Simulation summary

An O atom (bonded to 2 In, 1 Ga and 1 Zn at 1.98 to 2.44 Å) in melt-quenched amorphous InGaZnO<sub>4</sub> (quench rate 3 K/ps) (quenched, defect-free, sample ID 4) was studied in HSE06 on r2SCAN geometries (remark: such values missed their lab check; a learned potential made the glass), where its NQCC C_Q for ¹⁷O equals 2.69 MHz.